Q: What does r²SCAN give for diffusion of the pair of substitutional Zn and a vacancy on Si sites along the coincidence interface of tetragonal MoSi2(110) with Ti-terminated TiN(111) (matched at 4:9 surface cells, rotated by 0.1°, TiN strained by 0.9% and 0.6%) (remark: this method missed its lab check; an idealized interface; may be too low, as the bulk's cell is small)?
A: The migration barrier in the easiest direction minus the bulk's, plus the segregation energy is -0.45 eV.